| formula | space group | case | theory | remark | result | lab value |
|---|---|---|---|---|---|---|
| clean Cu(111) surface | - | O atom (bonded to H and C, and to Cu of the surface) of intact adsorbed BuOH, coverage 1.14 × 10¹⁴ cm⁻² | r2SCAN on r2SCAN+rVV10 geometries | - | ground-state QTAIM charge of O -1.20 e; Bader atomic charge q(O) in the core-hole final state, hole charge counted -0.83 e; adsorbate's uptake of Bader electrons in response to core ionisation (overstates the charge transfer) 0.44 | - |
| wurtzite GaN | P6_3mc, No. 186 | F–F defect pair (F_i–F_N), charge +1, atom: F with 2 Ga at 1.85 to 1.91 Å and 1 F at 2.13 Å, part of the defect | HSE06 ΔSCF on r2SCAN geometries | such values missed their lab check, which had only other elements | F 1s core-level shift with respect to F_N in the +2 charge state -1.52 eV | - |
| trigonal Cu2Al3 | P-3m1, No. 164 | - | RPBE + Boltzmann transport | the same calculation in r2SCAN missed its lab check | electron-phonon resistivity at 295 K along [100] 8.16 μΩ·cm; phonon-limited electrical resistivity along c at 295 K 9.89 μΩ·cm; phonon-limited electrical resistivity at 295 K, averaged over directions 8.67 μΩ·cm | - |
| clean Ru(0001) surface | - | reaction AlMe2(OiPr) → AlMe(OiPr)* + Me* (AlMe2(OiPr) = isopropoxodimethylaluminium) at a full inhibitor layer of acetylacetone (enol) (bound by Hacac → C5H7O2* + ½ H2; 2.5 per nm²), less one molecule per cell,, supercell area of 1.57 nm² | r2SCAN+rVV10 | - | d(Al–C) of the reacting pair at the TS 2.05 Å; d(Al–Ru) of the reacting pair at the TS 3.14 Å; d(C–Ru) of the reacting pair at the TS 3.22 Å | - |
| amorphous InGaZnO4 | - | O atom (bonded to 1 In, 1 Ga and 1 Zn; to 2 In, 1 Ga and 1 Zn without the defect; 1.97 Å from the defect) at an O vacancy (charge +2; the missing O was bonded to 1 In, 1 Ga and 2 Zn; nearest metals Zn at 1.9 Å, Ga at 2.4 Å, Zn at 2.5 Å, In at 2.6 Å and Ga at 3.4 Å) | r2SCAN | such values missed their lab check; a learned potential made the glass; includes a lasting rearrangement of the glass | ¹⁷O quadrupolar coupling constant C_Q 4.85 MHz; ηQ 0.85 | - |
| gas-phase ligand exchange via proton transfer WCl5 + HN(CH3)2 → W(N(CH3)2)Cl4 + HCl | - | - | ωB97X-D3(BJ) | - | activation entropy ΔS‡ at 298 K and 1 bar for the doublet pathway from isolated reactants -171.5 J/(mol K); zero-point energy correction to the activation enthalpy from separated reactants (doublet pathway) -8.5 kJ mol⁻¹ | - |
| bare C54-TiSi2(001) | - | reaction HfCl4 → HfCl3* + Cl* at a full inhibitor layer of ethanol (bound by EtOH → C2H5O* + H*; 5.1 per nm²), less one molecule per cell,, 1.57 nm² cell | optB88-vdW//r2SCAN+rVV10 | not checked against measurements; the inhibitors move aside, over an unknown barrier; the slab has a lower form | final-state energy with products adsorbed, relative to reactants at infinite separation -1.08 eV | - |
| single H atom inserted into amorphous Ta2N | - | not ZPE-corrected, mean across cells | r2SCAN | not checked against measurements; for H in metallic glasses such barriers are mostly above the measured ones; a learned potential made the glass | activation energy for permeation per atom relative to H2 gas 0.26 eV; diffusivity activation energy (Ea) 0.88 eV | - |
| homogeneous gas-phase silylation step Rh(CH2CHCH2)3 + SiHCl3 → Rh(CH2CHCH2)2(SiCl3) + CH3CHCH2 | - | - | ωB97X-D3(BJ) | - | activation entropy at 298 K and 1 bar relative to the separated reactants on the singlet surface -174.5 J/(mol K); zero-point energy correction to the activation enthalpy from separated reactants (singlet pathway) -0.3 kJ mol⁻¹ | - |
| amorphous Ga2O3 | - | O atom (bonded to 3 Ga at 1.85 to 1.95 Å), defect-free, quenched sample 4 | HSE06 on r2SCAN geometries | such values missed their lab check; a learned potential made the glass | ¹⁷O quadrupolar coupling constant C_Q 4.88 MHz | - |
| dissociative electron attachment to gas-phase BH2(OH2) yielding H⁻ and BH(OH2) | - | - | r2SCAN-D4//ωB97X-D3(BJ) | not checked against measurements; a structure keeps a stray imaginary mode; the neutral has a lower form | thermodynamic energy threshold E_thr at 0 K 3.38 eV | - |
| L21 Rh2CuSn | - | - | PBEsol | - | unit cell dimension a 6.128 Å | a = 6.146 Å (L21 Heusler, powder, 298 K) |
| Co(CH2CHCH2)(CO)2(ads) → Co(CO)2(ads) + CH2CHCH2(ads) on Co(0001) | - | - | optB88-vdW//rev-vdW-DF2 | this method puts whole depositions too far uphill | reaction energy with each species adsorbed separately -0.11 eV | - |
| OH⁻ attack on a Ga(OH)2(H2O)-AsH2 cluster representing GaAs with Ga–As bond rupture in aqueous medium | - | 6 more waters included explicitly, 1 mol dm⁻³ etchant, proceeds by hydrolysis | PBE0-D3(BJ)/SMD//B3LYP-D4 | this method missed its lab check; rough, as its top isn't a saddle; the metal has fewer neighbors than in many solids, so may react far more easily than its film; the metal may hold too few waters; ωB97M-V's barriers on metals are below measured ones | ΔG‡(25 °C, largest rise from reactants or any earlier minimum) 74.9 kJ mol⁻¹; per-bond log10 TST rate (rate in s⁻¹) for 1 M etchant at T = 25 °C -0.3 | - |
| wurtzite AlN co-doped with Ca on 8.33% of cation sites and O on 8.33% of anion sites | - | fully relaxed, single Al44Ca4N44O4 SQS, single domain | HSE06 | not checked against measurements | stiffness coefficient C11 356 GPa; stiffness coefficient C12 141 GPa; stiffness coefficient C13 111 GPa; stiffness coefficient C33 316 GPa; stiffness coefficient C44 108 GPa | - |
| clean germanium (100) surface with p(2×2) ordering of buckled dimers | - | SiH4 adsorbed, supercell area of 1.28 nm² | rev-vdW-DF2//r2SCAN+rVV10 | this method missed its lab check on desorption | energy change on adsorption of the intact molecule (negative if bound) -0.28 eV | - |
| non-crystalline In–Ga–Zn oxide with [In]:[Ga]:[Zn] = 10:1:1 | - | 6 Zn atoms, defect-free quenched configuration #1 | r2SCAN with semicore states | such values missed their lab check; a learned potential made the glass | mean absolute ⁶⁷Zn quadrupolar coupling constant C_Q over all sites 26.8 MHz; mean absolute value of C_Q (e²qQ/h) for ⁶⁷Zn in the 4 ZnO4 polyhedra 30.4 MHz | - |
| the first transition state in the aqueous cleavage of the Si-O bond of SiF3-OB(OH)3⁻ (a cluster model of borosilicate glass) by H3PO4 | - | 3 further explicit waters, etchant at 1 mol/L, associative path; at this point: Si-O forms | B3LYP-D4/C-PCM | - | Si–O distance to the leaving group 1.592 Å; absolute value of the imaginary frequency 170 cm^-1; forming Si–O bond distance 2.219 Å; entering group–reaction centre–leaving group angle 87 deg | - |
| Si-I | - | H–Ag defect pair (H_i–Ag_Si), charge -1, spin 1/2, about Cs symmetry, nucleus: Si with 4 Si at 2.36 to 2.37 Å, 3.84 Å from the atom with the most spin, mean of 2 alike | HSE06 | not fully relaxed; the isotropic part lacks core polarization | ²⁹Si HFC Axx (principal value of smallest magnitude) -24.1 MHz; intermediate-magnitude principal value of the ²⁹Si hyperfine tensor -25.0 MHz; ²⁹Si A-tensor eigenvalue of greatest magnitude -37.1 MHz | - |
| β-Si3N4(0001) terminated with 6.0 NH2 and 6.0 NH groups per nm² | - | reaction N-AlMe2* + NH3 → N-AlMe(NH2)* + CH4 (co-reactant's ligand exchange; following N-H* + AlMe3 → N-AlMe2* + CH4; the grafted Al is bonded to one N and two NH2 of the surface), surface supercell of 1.50 nm² | transition-state theory on r2SCAN+rVV10 | this method missed its lab check on barriers | log k (base 10, s⁻¹) referenced to the adsorbed state, T = 300 °C -2.1; log k (base 10, s⁻¹) referenced to the adsorbed state, T = 400 °C 0.0 | - |
| He–Te pair (neutral atoms, isolated) | - | ΔE = E_pair − ΣE_atom, lowest electronic state identified | scalar-relativistic MP2 | not checked against measurements | potential energy of interaction with the atoms 0.8 Å apart 57.48 eV; potential energy of interaction with the atoms 0.9 Å apart 35.66 eV; potential energy of interaction with the atoms 1 Å apart 22.23 eV; potential energy of interaction with the atoms 1.1 Å apart 14.01 eV; potential energy of interaction with the atoms 1.2 Å apart 8.999 eV; potential energy of interaction with the atoms 1.3 Å apart 5.957 eV | - |
| clean Mo(110) surface | - | MoOCl4 adsorbed on a full inhibitor layer of bis(dimethylamino)dimethylsilane (bound by SiMe2(NMe2)2 → SiC6H17N2* + ½ H2; 2.0 per nm²), less one molecule per cell,, supercell area of 1.54 nm² | transition-state theory on optB88-vdW//r2SCAN+rVV10 | not checked against measurements; with estimated vibrations | Arrhenius Ea for molecular desorption at 400 °C 5.90 eV; log10 of the molecular desorption rate constant in s⁻¹ at 250 °C -39.3; log10 of the molecular desorption rate constant in s⁻¹ at 400 °C -26.6; log10 of the molecular desorption rate constant in s⁻¹ at 550 °C -18.6 | - |
| bare Au(111) surface | - | ordered monolayer of the alkyne C20H38 (R-C≡CH → RCC* + ½ H2, R = octadecyl), grafting density 5.49 molecules/nm², 2 per simulation cell | r2SCAN+rVV10 on rev-vdW-DF2 geometries | not checked against measurements; without the herringbone reconstruction | average reaction energy per adsorbate (uncoated surface and gas as reference, negative = favourable) -1.35 eV; WF of the uncoated surface 5.28 eV | - |
| F in an interstitial site of the (101) symmetric tilt grain boundary about [010] in θ-CuAl2 | - | A = 0.92 nm² per solute | RPBE | not checked against measurements; a lower structure of the clean boundary exists | ΔW_sep per solute atom (Rice-Wang), solute at the most stable site of either fracture surface, negative for embrittlement -0.92 eV | - |